1. Ti3CoPd2Ge3 (space group Amm2, no. 38): optB88-vdW electronic density of states near the Fermi level (within about 0.2 eV) 0.783 states/eV per atom
2. WTiO4 (space group Cmmm, no. 65), at 8 GPa: WC electronic density of states near the Fermi level (within about 0.2 eV) 0.560 states/eV per atom
3. Bi2S3, ultrathin sheet, uniaxial Δa/a0 = +1.5%, with a the shortest lattice vector: DFT (LDA) strain energy per atom 1.400 meV/atom, uniaxial stress (tension positive) 1.084 N/m
4. CaSO4 (space group F-43m, no. 216), +1% [001] uniaxial strain, lateral dimensions fixed: HSE06@PBE calculated energy band gap 6.66 eV
5. MnFe5Se6 (space group P-3m1, no. 164): DFT-PBE net spin moment 0.20 Bohr magnetons per atom
6. Ba2TlReO6 (space group Fm-3m, no. 225): DFT-PBE crystallographic density Dx 7.147 g cm⁻³, average nearest-neighbour interatomic distance 2.212 Å, a-axis lattice constant 8.911 Å, mean distance between the thallium site and the 6 closest atoms 2.567 Å
7. Ba2AgAuBi2 (space group P-6m2, no. 187): DFT-r2SCAN volume 33.5 Å³ per atom
8. Ba3HfZr2O9 (space group P4/mmm): DFT-PBE volume 15.1 Å³ per atom
9. Ga2AsSb (space group Cm, no. 8): DFT-PBEsol mean distance between the gallium site and the 6 closest atoms 2.825 Å
10. Ti2SeS (space group P-6m2): DFT-PBE electronic density of states near the Fermi level (within about 0.2 eV) 0.602 states/eV per atom, ⟨vF⟩ 2.403 10⁵ m/s
11. Al3As2P (space group P3m1): DFT-PBEsol static dielectric constant ε0 11.2
12. AgGaSSe, sheet: DFT-r2SCAN electronic density of states near the Fermi level (within about 0.2 eV) 0.679 states/eV per atom, average in-plane Young's modulus of the sheet 20.02 N/m